Experiment gives unstrained AlNbO4 (C2/m) a static permittivity of 12 (ceramic, microwave frequency). At the r²SCAN level, monoclinic aluminium niobate (-1.5% axial strain in the [010] direction) shows a static k value of 11.9.
At the PBEsol level, cesium lithium selenide (CsLiSe) [P4/nmm] shows a static k value of 9.2.
According to PBEsol, mercury phosphide (HgP2) [Pna2_1] has a static k value of 16.1.
At the PBEsol level, silver aluminum gallium oxide (Ag3AlGa2O6) [C2/m] (ε = +2% along [001], all other strain components zero) (remark: doubtful) shows a static k value of 11.5.
According to r²SCAN, intermetallic RbCsAuBi [Ama2] (remark: doubtful) has a static k value of 12.2.
According to r²SCAN, barium calcium gallium oxide (BaCaGa4O8) [Imm2] (at a pressure of 5 GPa) has a static k value of 10.1.
According to r²SCAN, Be2Cd2S3Se [Amm2] (at a pressure of 2.5 GPa) has a static k value of 8.9.
According to PBEsol, lithium lanthanum yttrium telluride (Li2LaYTe4) [P2/m] (remark: doubtful) has a static k value of 20.7.
At the PBEsol level, Ba2H2Br3Cl [Pm] shows a static k value of 8.9.
Measurements on Bi2SiO5 (Cmc21) find a static permittivity of 30 (orthorhombic). At the r²SCAN level, orthorhombic bismuth metasilicate [Cmc2_1] shows a static k value of 34.6.
At the PBEsol level, MgZnHg2S4 [I-42m] (remark: doubtful) shows a static k value of 13.4.
At the PBEsol level, Ca4H6BrCl [C2/m] (+0.75% (010) biaxial strain) shows a static k value of 14.2.
According to PBEsol, Cd3MgS2Se2 [R3m] (at a pressure of 1.5 GPa) (remark: doubtful) has a static k value of 9.3.
At the r²SCAN level, CsGeO6I [P312] (on the lattice of RbGeO6I) shows a static k value of 6.6.
According to r²SCAN, intermetallic Rb2KAu3Bi2 [R-3m] (at a pressure of 2 GPa) (remark: doubtful) has a static k value of 17.9.
According to PBEsol, BeHgS2 [Cm] (+0.75% biaxial strain in the (001) plane) (remark: doubtful) has a static k value of 14.0.
At the PBEsol level, AgInBr2I2 [P1] shows a static k value of 6.4.
According to PBEsol, potassium cadmium tin sulfide (K2CdSnS4) [C2] (+1.6% axial strain in the [010] direction) has a static k value of 9.3.
At the PBEsol level, rubidium actinium telluride (RbAcTe2) [P6_3/mmc] (with the lattice vectors of CsAcTe2) shows a static k value of 12.9.
At the PBEsol level, cesium copper selenide (CsCuSe) [Cmcm] (ε = +2.4% along [100], all other strain components zero) shows a static k value of 8.3.
According to r²SCAN, RbIn2TlSe4 [P-6m2] (+1% biaxial strain in the (10-10) plane) has a static k value of 19.4.
According to r²SCAN, ZnCdS2 [P-4m2] has a static k value of 9.0.
According to r²SCAN+D3(BJ)-ATM, magnesium zinc oxide (MgZn5O6) [P-3m1] has a static k value of 20.2.
At the PBEsol level, RbLiZnSe2 [I-4m2] shows a static k value of 10.3.
According to r²SCAN, indium aluminum gallium selenide (In2AlGaSe6) [P1] (at a pressure of 8 GPa) has a static k value of 10.8.
According to PBEsol, B4AsP3 [P-43m] (remark: doubtful) has a static k value of 9.7.
At the r²SCAN level, barium zirconium tungsten oxide (BaZrWO6) [P312] shows a static k value of 17.3.
At the r²SCAN level, strontium peroxide [Cmcm] (ε = +2.25% along [001], all other strain components zero) shows a static k value of 7.0.
According to r²SCAN, SrAl4S7 [C2/c] (+1% uniaxial strain along [010]) has a static k value of 9.0.
According to r²SCAN, PbCaAgLiBr6 [R3] has a static k value of 11.5.
According to PBEsol, cesium rubidium magnesium bromide (CsRb2MgBr5) [Immm] (ε_biax = +1.5% in the (100) plane, all other strains zero) has a static k value of 8.3.
At the r²SCAN level, Cd4MgS2Se3 [Imm2] (-1.5% (001) biaxial strain) shows a static k value of 8.9.